Simulation summary

* Mo2NbW3 (space group Imma, No. 74), (110) face, 4.0 Å thick: DFT-PBEsol near-Fermi-level density of states (DOS, window half-width ≈ 0.2 eV) 0.950 states/eV per atom
* Te8TiZr3 (space group R-3m, No. 166), nanosheet, thickness 1 layer: r2SCAN+SOC (remark: doubtful: it includes the strain energy of another functional's geometry) formation energy from the elements -0.96 eV per atom